DFT results

vdW-DF-C09 predicts that Si6C5Sn (P3m1) (remark: doubtful: it includes the strain energy of another functional's geometry) has an E$_f$ of 0.44 eV atom⁻¹.
PBEsol+D3 gives Na4AuI2Cl (P-1) (remark: doubtful: it includes the strain energy of another functional's geometry) an E$_f$ of -1.30 eV atom⁻¹.
SevenNet-0 (machine-learned potential) predicts that Ag$_2$ZnCl$_4$ (Aem2) has an E$_f$ of -0.80 eV atom⁻¹.
HSE06 predicts that AlTa$_2$W$_8$ (C2/m) has an E$_f$ of -0.01 eV atom⁻¹.
r2SCAN predicts that Cs$_2$MoBr$_5$I (I4mm) has an E$_f$ of -1.45 eV atom⁻¹.
SOGGA gives VRe (Pm$\bar{3}$m) an E$_f$ of -0.36 eV atom⁻¹.
r2SCAN predicts that HfV$_2$Ta$_6$C$_6$ (Immm) has an E$_f$ of -0.65 eV atom⁻¹.
HSE06 gives ordered Ge$_{0.25}$Sn$_{0.75}$S$_{1.75}$Se$_{0.25}$ (R3m) (remark: doubtful: it includes the strain energy of another functional's geometry) an E$_f$ of -0.33 eV atom⁻¹.
SevenNet-0 (machine-learned potential) predicts that PdNi$_2$AgIn$_6$ (Pm) has an E$_f$ of -0.18 eV atom⁻¹.
PBEsol gives RbCdBiBr6 (P312) an E$_f$ of -1.16 eV atom⁻¹.
MACE-MPA-0 (machine-learned potential) gives SbBSe (R$\bar{3}$m) (remark: doubtful: it includes the strain energy of another functional's geometry) an E$_f$ of 0.47 eV atom⁻¹.
r2SCAN gives SrCoAl$_2$ (Cmcm) an E$_f$ of -0.25 eV atom⁻¹.
LDA gives BaPtGe2 (R-3m) (remark: doubtful: it includes the strain energy of another functional's geometry) an E$_f$ of -0.73 eV atom⁻¹.
SG4 predicts that Ru$_6$Al$_5$Sn (Cmmm) has an E$_f$ of -0.55 eV atom⁻¹.
LDA predicts that Sc$_2$PtAl$_4$Ge$_2$ (I4/mmm) (remark: doubtful: it includes the strain energy of another functional's geometry) has an E$_f$ of -0.72 eV atom⁻¹.
HSE06 gives HfNi7 (P-6m2) (remark: doubtful: the cell isn't fully relaxed) an E$_f$ of -0.13 eV atom⁻¹.
LDA predicts that NiCu$_2$Al$_4$ (Cmmm) has an E$_f$ of -0.36 eV atom⁻¹.
TM gives NbV2Se4Te2 (P3m1) (remark: doubtful: it includes the strain energy of another functional's geometry) an E$_f$ of -0.64 eV atom⁻¹.
LDA gives ordered Al$_{0.5}$Ga$_{0.5}$ (Cmcm) an E$_f$ of 0.12 eV atom⁻¹.
r2SCAN predicts that TiWNi$_2$Si$_4$ (P2/m) has an E$_f$ of -0.31 eV atom⁻¹.
vdW-DF-cx predicts that BaZn$_2$Bi$_2$ (P$\bar{3}$m1) (remark: doubtful: it includes the strain energy of another functional's geometry) has an E$_f$ of -0.37 eV atom⁻¹.
rev-vdW-DF2 gives SnSeTe (P1) an E$_f$ of -0.15 eV atom⁻¹.
PBEsol predicts that AgCu$_7$ (Fm$\bar{3}$m) has an E$_f$ of 0.06 eV atom⁻¹.
revTPSS gives AgIn$_3$As$_2$Te$_2$ (P$\bar{4}$m2) (remark: doubtful: it includes the strain energy of another functional's geometry) an E$_f$ of -0.17 eV atom⁻¹.